First-principles data

formula  space group  system  method  remark  result
N<sub>4</sub>PbSi<sub>2</sub>  Pm, no. 6  external pressure of 10 GPa  GLLB-SC  -  hole effective mass (harmonic mean over directions) 1.055 m_e
BiGe<sub>2</sub>SbTe<sub>5</sub>  R3m, no. 160  -  optB88-vdW  doubtful: the gap is so narrow that the bands may be inverted  hole effective mass (harmonic mean over directions) 0.321 m_e
Cl<sub>6</sub>CsRbTlY  F-43m, no. 216  -  rev-vdW-DF2  -  hole effective mass (harmonic mean over directions) 0.608 m_e
Mg<sub>3</sub>O<sub>8</sub>Zn<sub>5</sub>  P3m1, no. 156  shear strain of +3% between the [11-20] and [0001] directions  PBEsol  -  hole effective mass (harmonic mean over directions) 0.906 m_e; E<sub>strained</sub> − E<sub>unstrained</sub> 1.356 meV atom⁻¹; tangential stress 1.223 GPa
GaAlN2  P3m1  +4.5% biaxial strain in the (0001) plane, other dimensions held  PBE  -  hole effective mass (harmonic mean over directions) 0.546 m_e
MgO<sub>5</sub>Zn<sub>4</sub>  P6<sub>3</sub>mc, no. 186  -  PBE  -  hole effective mass (harmonic mean over directions) 0.857 m_e
C<sub>2</sub>Na<sub>2</sub>Pd  P-3m1, no. 164  -  r2SCAN  doubtful  hole effective mass (harmonic mean over directions) 0.757 m_e
nickel tungstate (NiWO<sub>4</sub>)  P2/c, no. 13  -0.75% uniaxial strain parallel to [001]  PBEsol  doubtful  hole effective mass (harmonic mean over directions) 1.705 m_e
BiSbSeTe2  -  sheet, +3% uniaxial strain in its plane, at right angles to a shortest lattice vector  GLLB-SC  -  hole effective mass (harmonic mean over directions) 0.472 m_e
thallium bismuth selenide (TlBiSe<sub>2</sub>)  R-3m, no. 166  external pressure of 6 GPa  LAK  -  hole effective mass (harmonic mean over directions) 0.151 m_e
GeO<sub>4</sub>Sn  I4<sub>1</sub>md, no. 109  under biaxial strain of -1.5% in the (001) plane  r2SCAN  -  hole effective mass (harmonic mean over directions) 1.372 m_e
Al<sub>2</sub>GaN<sub>3</sub>  C222, no. 21  external pressure of 7.5 GPa  LAK  -  hole effective mass (harmonic mean over directions) 0.685 m_e
Al<sub>2</sub>AsGa<sub>2</sub>P<sub>3</sub>  Cm, no. 8  +1% uniaxial strain parallel to [001]  PBE  -  hole effective mass (harmonic mean over directions) 0.290 m_e; E<sub>strained</sub> − E<sub>unstrained</sub> 0.774 meV atom⁻¹; tension-positive uniaxial stress 1.211 GPa
LiNaSe<sub>2</sub>  P3m1, no. 156  -  PBE+D3(BJ)-ATM  -  hole effective mass (harmonic mean over directions) 0.929 m_e
HO  P4<sub>1</sub>2<sub>1</sub>2, no. 92  -  rSCAN  -  hole effective mass (harmonic mean over directions) 5.387 m_e
CuAsF4  R-3m  on the lattice of CuSbF4  LDA  doubtful  hole effective mass (harmonic mean over directions) 5.045 m_e
AlCdInO<sub>4</sub>  R3m, no. 160  -  LDA  -  hole effective mass (harmonic mean over directions) 2.479 m_e; Voigt–Reuss–Hill shear modulus 36.29 GPa; VRH Young's modulus 101.7 GPa; elastic constant C<sub>11</sub> 227.1 GPa; elastic constant C<sub>12</sub> 128.2 GPa
anatase-type SnO2  I41/amd  +1.2% biaxial strain in the (001) plane  revPBE+D3(BJ)  -  hole effective mass (harmonic mean over directions) 2.841 m_e; E<sub>strained</sub> − E<sub>unstrained</sub> 2.746 meV atom⁻¹; mean biaxial stress (tension positive) 2.601 GPa
HgAsNI2  Amm2  -  r2SCAN  -  hole effective mass (harmonic mean over directions) 0.769 m_e
Al<sub>3</sub>AsPSb  P3m1, no. 156  external pressure of 4 GPa  PBE+D2  -  hole effective mass (harmonic mean over directions) 0.257 m_e
KLiO<sub>6</sub>Ta<sub>2</sub>  R3, no. 146  +2% uniaxial strain parallel to [0001]  PBE  doubtful  hole effective mass (harmonic mean over directions) 1.789 m_e
zinc fluoride (ZnF<sub>2</sub>)  P3<sub>1</sub>21, no. 152  -  GLLB-SC  -  hole effective mass (harmonic mean over directions) 2.690 m_e
AlBN<sub>2</sub>  P-4m2, no. 115  under biaxial strain of -1% in the (110) plane  PBE  -  hole effective mass (harmonic mean over directions) 0.703 m_e; E<sub>strained</sub> − E<sub>unstrained</sub> 2.414 meV atom⁻¹; mean biaxial stress (tension positive) -4.646 GPa
HgIn<sub>4</sub>MgS<sub>8</sub>  F-43m, no. 216  under biaxial strain of +4.5% in the (110) plane  PBEsol  -  hole effective mass (harmonic mean over directions) 0.886 m_e; E<sub>strained</sub> − E<sub>unstrained</sub> 32.17 meV atom⁻¹; mean biaxial stress (tension positive) 4.917 GPa
alpha-silicon nitride  -  -2.4% uniaxial strain parallel to [0001]  PBE  doubtful  hole effective mass (harmonic mean over directions) 1.281 m_e; E<sub>strained</sub> − E<sub>unstrained</sub> 7.693 meV atom⁻¹
Au<sub>6</sub>NaRbS<sub>4</sub>  Cm, no. 8  -  PBEsol  -  hole effective mass (harmonic mean over directions) 1.823 m_e
Cs<sub>2</sub>HgSe  Fm-3m, no. 225  -  vdW-DF-C09  -  hole effective mass (harmonic mean over directions) 0.917 m_e; Voigt–Reuss–Hill shear modulus 10.77 GPa; VRH Young's modulus 28.21 GPa; elastic constant C<sub>11</sub> 29.82 GPa; elastic constant C<sub>12</sub> 22.16 GPa
Ge<sub>3</sub>N<sub>8</sub>Si<sub>3</sub>  C2, no. 5  shear strain of +1.5% between the [010] and [001] directions  LDA  doubtful  hole effective mass (harmonic mean over directions) 1.286 m_e
yttrium oxytungstate (Y<sub>2</sub>WO<sub>6</sub>)  Cmce, no. 64  -  rSCAN  doubtful  hole effective mass (harmonic mean over directions) 1.562 m_e
Ge<sub>6</sub>Si<sub>5</sub>Sn  C2, no. 5  under biaxial strain of -2% in the (010) plane  PBE  -  hole effective mass (harmonic mean over directions) 0.117 m_e; E<sub>strained</sub> − E<sub>unstrained</sub> 7.824 meV atom⁻¹; mean biaxial stress (tension positive) -2.766 GPa
YInN2  R-3m  -  mBJ  -  hole effective mass (harmonic mean over directions) 0.721 m_e
AlN<sub>3</sub>ScY  C2/m, no. 12  external pressure of 3 GPa  PBEsol  doubtful: the gap is so narrow that the bands may be inverted  hole effective mass (harmonic mean over directions) 0.395 m_e